Task: estimate the DFT (r2SCAN) result for gadolinium tungsten oxide (Gd$_{6}$WO$_{12}$) (space group R$\bar{3}$).
Answer: effective mass of electrons in the (001) plane 13 mₑ and electron effective mass along c 6.5 mₑ

Task: estimate the r²SCAN+rVV10 result for Rb$_{2}$SnBr$_{2}$F$_{4}$ (space group I4/mmm).
Answer: effective mass of electrons in the (001) plane 0.84 mₑ and electron effective mass along c 0.29 mₑ